DFT results

Q: What does HSE06 give for Zn on Si's site next to interstitial Cu in diamond cubic Si in Fd-3m (charge 0, spin 1/2, about Cs symmetry, nucleus: Si with 4 Si at 2.35 to 2.36 Å, 3.81 Å from the atom with the most spin, mean of 2 alike)?
A: The net spin on the atom (in its Voronoi cell) is 0.016 electrons, the net s spin on the atom (in its PAW sphere) is 0.001 electrons and the net p spin on the atom (in its PAW sphere) is 0.007 electrons.

Task: estimate the PBEsol ΔSCF on r²SCAN+rVV10 geometries result for a surface Si atom (bonded to 3 O, and to N of the adsorbate; 1.5 Å below the adsorbate-free surface's top heavy atom) beside reacted Zr(NEtMe)4 (split into C9H24N3Zr (on O and Si) and C3H8N (on Si)) on dried amorphous SiO2, with strained, exposed Si and 1.4 free OH per nm² (coverage 0.69 per nm²) (remark: its lab check passed, but had no case like this; one small patch, and a learned potential made the glass; the surface is metastable, as it has a lower form; other products may be lower).
Answer: core-level Si 2p3/2 binding energy (from the vacuum level of the adsorbate-free surface, calibrated to one measured line) 108.53 eV and core-level Si 2p3/2 binding-energy shift (relative to the substrate's own line) -0.04 eV

Q: What does ωB97M-V/SMD//B3LYP-D4 with no outer waters and a literature proton hydration energy give for the aqueous equilibrium [Bi(NH3)2(H2O)6]³⁺ ⇌ [Bi(NH3)2(OH)(H2O)3]²⁺ + 2 H2O + H⁺ (remark: this method missed its lab check; the method's mean absolute error on like measurements is 4.1 log units)?
A: The pKa at 25 °C is -4.9 and the standard Gibbs energy of reaction at 25 °C is -27.8 kJ/mol.

Q: What does LC-ωPBE-D3(BJ)/SMD//B3LYP-D4 give for the aqueous cleavage of the Si-N bond of Si(OPO(OH)2)(OH)2-NHSiH3 (a cluster model of nitride in phosphoric acid) by HF with H3O⁺ (3 further explicit waters, etchant at 1 mol/L, its parts already together, associative path) (remark: this method missed its lab check)?
A: The Gibbs energy of the reactant complex relative to the separated reactants (25 °C) is 0.3 kJ/mol, the Gibbs energy of the first transition state relative to the separated reactants (Si-F forms and H transfer, 25 °C) is 7.2 kJ/mol, the Gibbs energy of the intermediate relative to the separated reactants (adduct, 25 °C) is -43.1 kJ/mol, the Gibbs energy of the second transition state relative to the separated reactants (Si-N breaks, 25 °C) is -21.4 kJ/mol and the Gibbs energy of the product complex relative to the separated reactants (25 °C) is -86.1 kJ/mol.